## TiTaNbMo6(110) in Fmm2, t_film = 8.6 Å
SevenNet-0 (machine-learned potential) results
surface energy: 2.66 J/m²

## CsCl-type ThSb(110), t_film = 8.1 Å
hybrid DFT (HSE06) results
remark: doubtful: it includes the strain energy of another functional's geometry
surface energy: 0.80 J/m²

## TiNi4Al5(110) in P4/mmm, t_film = 8.0 Å
MEAM (force field) results
surface energy: 1.58 J/m²

## Ba3Si2As4 in C2/c, (001) surface, 6.5 Å film
DFT (PBEsol) results
surface energy: 0.37 J/m²

## B1 ScSe(110), t_film = 15.3 Å
PET-MAD-S 1.6 (machine-learned potential) results
surface energy: 0.94 J/m²

## YbPb(110) in P4/mmm, t_film = 12.5 Å
DFT (r2SCAN) results
surface energy: 0.61 J/m²

## PtAg2Cu3(11-20) in R3m, t_film = 5.4 Å
PET-OMat-S (machine-learned potential) results
surface energy: 1.29 J/m²

## Sc2IrO6(001) in P42/mnm, t_film = 9.3 Å
DFT (r2SCAN) results
surface energy: 1.60 J/m²

## LaNiAu2(001) in Cmcm, t_film = 15.0 Å
r²SCAN+rVV10 results
surface energy: 1.51 J/m²

## Y6AsSe5(010) in C2/m, t_film = 6.0 Å
DFT (PBEsol) results
surface energy: 0.96 J/m²

## Sc4Te4Se in C2/m, (110) surface, 15.1 Å film
HISS results
remark: doubtful: it includes the strain energy of another functional's geometry
surface energy: 0.96 J/m²

## Nb4VIr5 in P4/mmm, (110) surface, 6.0 Å film
hybrid DFT (HSE06) results
remark: doubtful: it includes the strain energy of another functional's geometry
surface energy: 3.06 J/m²